compound & symmetry & system & theory & remark & result \\
\hline
Al(CH$_{3}$)$_{2}$Cl* → Al(CH$_{3}$)Cl* + CH$_{3}$* on Ni(111) & - & - & harmonic transition-state theory on optB88-vdW//rev-vdW-DF2 & the same calculation in rev-vdW-DF2 missed its lab check on barriers; a bond is so stretched that an adsorbate may be little more than its pieces; a pose with a barely broken bond is lower; it probably has a faster way to split & decadic logarithm of the forward rate coefficient in s⁻¹ at 200 °C 12.3; decadic logarithm of the forward rate coefficient in s⁻¹ at 300 °C 12.2; decadic logarithm of the forward rate coefficient in s⁻¹ at 400 °C 12.2 \\
gas-phase reaction Rh(MeCp)(C2H4)2 → Rh(MeCp)(C2H4) + C2H4 & - & - & a collision-limit estimate on CCSD(T)//PBE0-D3(BJ) & not checked against measurements & upper limit of log10 k∞ (k∞ in s⁻¹) at 200 °C -0.1; upper limit of log10 k∞ (k∞ in s⁻¹) at 300 °C 3.1; upper limit of log10 k∞ (k∞ in s⁻¹) at 400 °C 5.4 \\
HF-aided reaction of liquid water with Si(SiH$_{3}$)$_{3}$-Cl (a cluster model of silicon after a halogen etch) that breaks the Si-Cl bond & - & extra explicit waters: 3, etchant: 1 M, mechanism: associative & DLPNO-CCSD(T)/CBS//B3LYP-D4 plus ωB97M-V/SMD solvation & this method missed its lab check & ΔG of the reactant complex vs. separated reactants (25 °C) 34.8 kJ mol⁻¹; free energy of the adduct intermediate relative to the isolated reactants at 25 °C 40.5 kJ mol⁻¹; Gibbs energy of the Si–Cl cleavage/H-transfer transition state TS2 at 25 °C relative to the reactants at infinite separation 47.9 kJ mol⁻¹; relative free energy of the product complex (PC) at 25 °C, with the sum of the isolated reactants set to zero 32.8 kJ mol⁻¹ \\
a 4-layer stack of MoSe2 in AbA CaC AcA CaC stacking & - & sites lettered from the bottom, anions in capitals & rev-vdW-DF2 & not checked against measurements & out-of-plane distance between the interfacial atomic planes of layers 1 and 2 from the bottom 3.156 Å; out-of-plane distance between the interfacial atomic planes of layers 2 and 3 from the bottom 3.165 Å; out-of-plane distance between the interfacial atomic planes of layers 3 and 4 from the bottom 3.163 Å \\
CoH(PF$_{2}$)(PF$_{3}$)(ads) → CoH(PF$_{3}$)(ads) + PF$_{2}$(ads) on mixed-terminated (Al/Co) CoAl(110) & - & - & harmonic transition-state theory on RPBE//rev-vdW-DF2 & may include the slab's own magnetism & decadic logarithm of the forward rate coefficient in s⁻¹ at 200 °C 6.3; decadic logarithm of the forward rate coefficient in s⁻¹ at 300 °C 7.5; decadic logarithm of the forward rate coefficient in s⁻¹ at 400 °C 8.3 \\
amorphous HfO2 with 6.7 OH per nm² & - & N atom (in C8H25HfN4; bonded to 2 C and Hf; one of 2 alike) of reacted Hf(NMe2)4 (turned into C8H25HfN4 (with H from the slab, on Hf and O)), coverage 0.84 per nm² & r²SCAN ΔSCF on r²SCAN+rVV10 geometries & not checked against measurements; one small patch, and a learned potential made the glass; other products may be lower & N 1s core-level shift with respect to N bound to 2 C and Hf in gas-phase Hf(NMe2)4 -0.61 eV; initial-state (IS) shift of the N 1s core-electron binding energy from that of N attached to 2 C and Hf in gaseous Hf[N(CH₃)₂]₄ 0.25 eV; N 1s final-state shift referenced to N bonded to 2 C and Hf in gaseous TDMAHf -0.86 eV \\
clean GaAs(110) surface & - & O atom (in ClMoO2; bonded to Mo, and to Ga of the surface; one of 2 alike) of the adsorbed product of the step MoO2Cl2 → MoO2Cl* + Cl*, at a coverage of 0.74/nm² & HSE06 ΔSCF on r²SCAN+rVV10 geometries & its lab check passed, but had no case like this; the product may have lower forms; less sure, as electrons probably drifted into a level that the hole pulls down & O 1s core-electron binding energy (CEBE) from the adsorbate-free substrate's vacuum level on a scale anchored to one measured line 536.13 eV \\
C$_{6}$H$_{6}$/Cu(111) adsorption system & - & - & detailed balance with unit sticking on r²SCAN+rVV10//rev-vdW-DF2 & the same calculation in rev-vdW-DF2 missed its lab check on binding energies & lg(k$_{des}$/s⁻¹) at T = 200 °C 6.9; lg(k$_{des}$/s⁻¹) at T = 300 °C 8.3; lg(k$_{des}$/s⁻¹) at T = 400 °C 9.2 \\
α-quartz O$_{2}$Si & P3$_{2}$21, No. 154 & interstitial He (He$_{i}$) diffusion, path: the lowest for long-range travel along one line, charge 0 & r2SCAN & a loosely converged saddle; an unconfirmed saddle; not checked against measurements & activation energy for migration under hydrostatic strain, volume change -1.5% 0.247 eV; activation energy for migration under hydrostatic strain, volume change +1.5% 0.243 eV; migration energy at -2% biaxial strain in the (001) plane 0.272 eV; migration energy at +2% biaxial strain in the (001) plane 0.213 eV; diffusion barrier for the most favourable orientation under uniaxial [100] loading, strain +1% 0.220 eV \\
monoclinic ZrO2 & P21/c & Ti on Zr's site, charge +1, spin 1/2, about C1 symmetry, nucleus: O with 3 Zr at 2.03 to 2.21 Å, 2.78 Å from the atom with the most spin & r²SCAN on HSE06 geometries & a lower, rearranged state exists & ¹⁷O nuclear quadrupole coupling e²Qq/h -1.33 MHz; net spin within the atom's Voronoi cell 0.049 electrons \\
wurtzite GaN with B on 8.33% of the cation sites & - & (0001) film at -2% biaxial strain, one quasi-random Ga44B4N48 cell & PBEsol & not checked against measurements & lattice parameter a 3.067 Å; lattice parameter c 5.153 Å \\
the reaction CHNH* → HCN* + H* on Si-terminated PtSi(011) (axes b < a < c) & - & - & RPBE//rev-vdW-DF2 & not checked against measurements & surface reaction energy ΔE, each adsorbate in its own cell -0.22 eV \\
4H-CSi & - & Ni on the Si site (Ni$_{Si}$), 4H polytype, charge -2, spin 1, on the hexagonal site of Si, about C3v symmetry, nucleus: Ni with 4 C at 2.01 to 2.03 Å, part of the defect and with the most spin & r²SCAN on HSE06 geometries & transition-metal guests' couplings missed their lab check; the orbital term is left out, and may be large & axial nickel-61 hyperfine coupling constant b (convention A∥ = a + 2b) 16.0 MHz \\
CH$_{3}$CHCHC(CH$_{3}$)O/Mo(110) adsorption system & - & - & rev-vdW-DF2 & this method missed its lab check on binding energies & Gibbs free energy change on adsorption (harmonic) at 200 °C and 10 Pa -1.63 eV; Gibbs free energy change on adsorption (harmonic) at 300 °C and 10 Pa -1.31 eV; Gibbs free energy change on adsorption (harmonic) at 400 °C and 10 Pa -1.00 eV \\
amorphous InGaZnO$_{4}$ (quenching rate = 270 K/ps) with one O atom replaced by N & - & original O-site coordination: 1 Zn + 2 In at 1.93, 2.06 and 2.13 Å, respectively & HISS & a learned potential made the glass; not checked against measurements, and a related check on crystals missed; a single hole may be bound too weakly; one site in one model; includes a lasting rearrangement of the glass & effective correlation energy U 1.43 eV \\
NiCl$_{2}$ surface with (10$\bar{1}$4) orientation & - & reaction Ni* + 2 Cl* + 2 Htfac(g) → Ni vacancy + Ni(tfac)2(g) + 2 HCl(g) (tfac = trifluoroacetylacetonate) at a top Ni atom (originally bonded to 5 Cl), 1.44 nm² surface cell & r²SCAN+rVV10 & this method missed its lab check on which materials etch; another spin state is close in energy & net reaction energy per atom removed 2.65 eV \\
pristine W(110) & - & reaction Ru(tmm)(CO)3 → C7H5O3Ru* + H* (by C-H scission; Ru(tmm)(CO)3 = tricarbonyl(trimethylenemethane)ruthenium) at a full inhibitor layer of pyridine (bound by pyridine → C5H4N* + ½ H2; 4.7 per nm²), less one molecule per cell,, 1.48 nm² periodic slab, gas held at 10 Pa & transition-state theory on optB88-vdW//r²SCAN+rVV10 & not checked against measurements; from a constrained structure, not a true saddle; the inhibitors move aside, over an unknown barrier; the top may be a constrained point on the way into the layer; with estimated vibrations & Arrhenius E$_{a}$ of the reaction from the adsorbed state at 250 °C 0.81 eV; decadic logarithm of the rate coefficient in s⁻¹ for reaction out of the adsorbed state at 250 °C 2.7; base-10 logarithm of the reverse rate coefficient in s⁻¹ at 250 °C 1.8; log10 of the reactive sticking probability at 250 °C -8.7 \\
CH-substituted 1T-PtSe$_{2}$ single layer, CH on the Se sublattice, free-standing & - & - & HSE06 & a charge is only barely stable; such values missed their lab check & (0/+1) charge transition level above the VBM 0.03 eV; (0/+1) charge transition level below the CBM 1.95 eV; absolute (+1/0) transition level (vacuum level = 0) -6.11 eV \\
a-InGaO (In:Ga = 1:1) & - & O atom (bonded to 2 In and 1 Ga; to 1 In and 2 Ga without the defect; 3.83 Å from the defect) at an O vacancy (charge 0; the missing O was bonded to 1 In and 2 Ga; nearest metals Ga at 1.7 Å, Ga at 1.7 Å, In at 2.5 Å, In at 2.9 Å and Ga at 3.2 Å) & r2SCAN & not checked against measurements; a learned potential made the glass; with the core hole its sign may differ & O 1s binding energy shift in the initial-state approximation, relative to the O mean in the pristine film -0.02 eV; defect-induced initial-state shift in the O 1s binding energy of the same atom -0.12 eV \\
gaseous ReI5 & - & name: rhenium pentaiodide & PBE0-D3(BJ)//ωB97X-D3(BJ) & not checked against measurements; a ground state's spin is unsure & IE_ad (rearranged cation structure) 8.13 eV \\
reaction Ni(iPr-amd)2* → Ni(CH3CH(CH2)NC(CH3)NCH(CH3)CH3)(iPr-amd)* + H* on Al/Ni-terminated NiAl(110) precovered with 21.9 Ni per nm² & - & 1.64 nm² cell, iPr-amd: N,N'-diisopropylacetamidinate & optB88-vdW//rev-vdW-DF2 & the same calculation in rev-vdW-DF2 missed its lab check on clean surfaces' barriers; the barrier may be far too high, as the path may not begin at the reactant's lowest pose & activation energy from the adsorbed reactant 0.95 eV; E$_{TS}$ − E(gas-phase reactant) -2.98 eV \\
bare Cu(111) versus amorphous SiO2 with 4.1 OH per nm² & - & initial uptake of tetrakis(dimethylamido)hafnium after the inhibitor 2,2,6,6-tetramethyl-3,5-heptanedione (enol) (100 Pa; a layer with a one-molecule gap in each cell wherever it stays), precursor at 10 Pa & transition-state theory on optB88-vdW//r²SCAN+rVV10 (no better than guessing on published processes) & r2SCAN+rVV10 missed its lab check on sticking probabilities; first steps on ideal surfaces, not a film's selectivity; one patch of a glass that a learned potential made; the slab has a lower form; this approach missed its lab check on selectivity; uptake on Cu(111) may be too high; uptake on SiO2 is rough & log10 uptake rate on Cu(111) minus log10 uptake rate on SiO$_{2}$ at 250 °C -2.5 \\
gas-phase dissociative electron attachment e⁻ + InMe2(NC4H8) → InMe(NC4H8) + CH3⁻ & - & ligand: pyrrolidino & r²SCAN-D4//ωB97X-D3(BJ) & not checked against measurements & 0 K thermochemical limit for the reaction 2.57 eV \\
gas-phase reaction Ti(CF3)(OMe)3 → Ti(CF3)(OMe)2 + OMe & - & - & a collision-limit estimate on PBE0-D3(BJ) & not checked against measurements; a species has a lower, rearranged form & upper limit of log10 k∞ (k∞ in s⁻¹) at 200 °C -23.6; upper limit of log10 k∞ (k∞ in s⁻¹) at 300 °C -16.0; upper limit of log10 k∞ (k∞ in s⁻¹) at 400 °C -10.6 \\